First-principles data

Task: estimate the r2SCAN+U+rVV10 result for K3Mn2Cl7 [I4/mmm].
Answer: largest local spin moment inside an integration sphere 4.42 μ_B

Q: What does r²SCAN give for tetragonal Ti5Fe4Au [P4/mmm, #123]?
A: The largest local spin moment inside an integration sphere is 1.86 μ_B.

Task: estimate the r²SCAN result for ZrVCo [Amm2].
Answer: largest local spin moment inside an integration sphere 0.82 μ_B

Q: What does r2SCAN+U+rVV10 give for tetragonal Fr2VCl5 [P4/mmm, #123]?
A: The largest local spin moment inside an integration sphere is 1.76 μ_B.